According to DFT (LDA), ordered Ta₀.₂₅Nb₀.₇₅Ru₃ (#229) (remark: doubtful: it includes the strain energy of another functional's geometry) has an enthalpy of mixing ΔH_mix from the Pm3̄m end members NbRu₃ and TaRu₃ of -0.467 meV per atom.